formula, case, method, remark, result
α-cristobalite SiO2(101) with 4.9 single silanols per nm², "band of the O-H stretch of hydrogen-bonded OH bonded to Si (the higher in wavenumber of 2 such; one mode per cell) at the reacting site after the step Ge-O-H* + HfCl4 → Ge-O-HfCl3* + HCl (earlier: GeCl4 binds at O-H and loses Cl as HCl, then H2O replaces the grafted group's Cl with OH, releasing HCl (three times)), 1.6 nm² cell", PBEsol, "not checked against measurements; the product may have lower forms; rough, from few k-points", per-cell infrared absorption intensity summed over x and y in the surface plane 510 km/mol
β-Si3N4(0001) with NH2 and NH coverages of 6.0 and 6.0 nm⁻², "band of the bend of NH bonded to two Si (mixed with the antisymmetric Si-N stretch of NH bonded to two Si; the 2nd highest in wavenumber of 3 such; one mode per cell) at the reacting site before the step N-HfCl3* + NH3 → N-HfCl2(NH2)* + HCl (earlier: HfCl4 binds at N-H and loses Cl as HCl), 1.5 nm² cell", PBEsol, not checked against measurements, infrared intensity per cell for polarization perpendicular to the surface 6.6 km/mol
otherwise H-terminated Si(001)-2×1, "band of the symmetric Si-H stretch of SiH3 bonded to Si (one mode per cell) at the reacting site after the step Si2H6(g) → SiH3* + SiH3* (at the two atoms of one dimer (bare Si and bare C)), 2.4 nm² cell", r2SCAN+rVV10, not checked against measurements; the product may have lower forms, infrared intensity per cell for polarization perpendicular to the surface 4.6 km/mol
amorphous InGaZnO4 with 6.9 OH per nm², "band of the bend of OH bonded to Ga (the lower in wavenumber of 2 such; one mode per cell) at the reacting site before the step O-H* + MoO2Cl2 → O-MoO2Cl* + HCl, 1.2 nm² cell", PBEsol, "not checked against measurements; one small patch, and a learned potential made the glass", infrared intensity per cell for polarization perpendicular to the surface 23 km/mol
(10-10) face of AlN whose topmost Al atoms each carry one OH and whose topmost N atoms each carry one H, "band of the bend of OH bonded to Al (the lower in wavenumber of 2 such; one mode per cell) at the reacting site after the step O-H* + MoO2Cl2 → O-MoO2Cl* + HCl, 0.9 nm² cell", r2SCAN+rVV10, not checked against measurements; the product may have lower forms, infrared intensity per cell for polarization perpendicular to the surface 10 km/mol
OH-terminated α-Al2O3(0001) with 15.3 bridging OH nm⁻², "band of the symmetric Al-C stretch of CH3 bonded to Al (3 modes per cell) at the reacting site after the step O-SiMe3* + Al2Me6 → O-Al2Me5* + SiMe4 (earlier: SiMe3(NMe2) binds at O-H and loses NMe2 as HNMe2), 1.4 nm² cell", PBEsol, "not checked against measurements; the product may have lower forms; less sure, as it couples to atoms that were held; rough, from few k-points", per-cell infrared absorption intensity summed over x and y in the surface plane 360 km/mol